Calculated properties

Q: What does r2SCAN+rVV10 give for BaPb2(BO3)2 in P-3, trigonal?
A: The electron DOS mass m_de is 2.5 m_0, the conduction band effective density of states N_c at 300 K is 9.9e+19 per cm³, the energy separation to the next conduction band is 1.00 eV, the hole eff. mass is 4.7 m_0, the valence-band density-of-states effective mass is 14 m_0 and the effective density of states for holes at T = 300 K is 1.3e+21 per cm³.

Q: What does DFT (r2SCAN) give for LiPtF5 (lithium platinum fluoride) in C2/c, monoclinic?
A: The hole effective mass at 7° from the a* axis is 5.7 m_0, the effective mass of holes in the b direction is 5.9 m_0 and the m* of holes at 7° from the c-axis is 19 m_0.

Task: estimate the DFT (r2SCAN) result for Ti5ON4 in Immm, orthorhombic.
Answer: bulk resistivity times mean free path along the axis where the product is largest 6.91 ×10⁻¹⁶ Ω m²

Q: What does DFT (r2SCAN) give for the W-Mo compound W3Mo5 in Cmmm, orthorhombic?
A: The interband imaginary permittivity ε″ at 3 eV is 24 and the interband imaginary permittivity ε″ at 5 eV is 26.

Q: What does DFT (r2SCAN) give for the La-Y-Rh-Pd compound LaYRhPd in Amm2, orthorhombic?
A: The optical absorption per unit volume of a small spherical particle in water between 400 and 700 nm is 17 μm²/μm³ and the optical absorption per unit volume of a small spherical particle in water between 700 and 1350 nm is 5.4 μm²/μm³.

Task: estimate the DFT (r2SCAN) result for the Sr-Ag-Zn-Al compound Sr2Ag3Zn4Al in P-4m2, tetragonal.
Answer: width of the hyperbolic region 0.00 eV and average interband ε₂ between 800 and 2500 nm 41

Task: estimate the r2SCAN+U result for CuFeAlO4 in P21.
Answer: avg. Bader vol. (Cu) 8.5 Å³, avg. Bader vol. (Fe) 9.4 Å³, avg. Bader vol. (Al) 3.2 Å³ and avg. Bader vol. (O) 12.1 Å³

Q: What does r2SCAN+rVV10 give for AmI2 in P21/c?
A: The energy separation between the spin-up and spin-down valence band maxima is 2.36 eV and the opposite-spin CBM relative to the overall CBM is 0.85 eV.

Task: estimate the r2SCAN+rVV10 result for Pb2CdBr6 in P-3.
Answer: electron band mass 0.78 m_0

Q: What does r2SCAN+rVV10 give for Cs6PbBr8 (cesium lead bromide) in R-3, rhombohedral?
A: The avg. Bader vol. (Cs) is 38.5 Å³, the avg. Bader vol. (Pb) is 25.2 Å³ and the avg. Bader vol. (Br) is 43.4 Å³.

Q: What does DFT (r2SCAN) give for Rb2Au(HF2)F4 in I4/mmm, tetragonal?
A: The VB1–VB2 splitting is 0.46 eV.

Task: estimate the DFT (r2SCAN) result for AgNi2S3 (silver nickel sulfide) in P-3m1, trigonal.
Answer: electronic density of states at the Fermi level N(E_F) 0.047 per eV per atom

Task: estimate the r2SCAN+rVV10 result for TiP2S6 in R3, rhombohedral.
Answer: energy above the convex hull 0.0 meV/atom, atomization energy per atom 4.07 eV atom⁻¹ and mass per unit volume 2.53 g/cm3

Q: What does r2SCAN+rVV10 give for GeClF in P1, triclinic?
A: The electron DOS mass m_de is 5.4 m_0, the conduction band effective density of states N_c at 300 K is 3.2e+20 per cm³, the energy separation to the next conduction band is 0.21 eV, the hole eff. mass is 2.5 m_0, the valence-band density-of-states effective mass is 6.1 m_0 and the effective density of states for holes at T = 300 K is 3.8e+20 per cm³.

Q: What does DFT (r2SCAN) give for Mg12In5Bi2 in C2/m?
A: The plasma energy is 3.71 eV, the rms Fermi velocity ⟨v_F²⟩^(1/2) is 5.69 ×10⁵ m/s, the ρ_0λ product is 22.0 ×10⁻¹⁶ Ω m², the smallest principal plasma frequency is 3.52 eV, the highest plasma frequency ω_p in any direction is 4.06 eV and the ρλ product along the best axis is 18.9 ×10⁻¹⁶ Ω m².

Q: What does DFT (r2SCAN) give for Ba2Ag6InAl in C2/m?
A: The reflectivity (450 nm) is 54 %, the reflectivity (550 nm) is 66 %, the reflectivity (633 nm) is 65 % and the reflectivity (650 nm) is 66 %.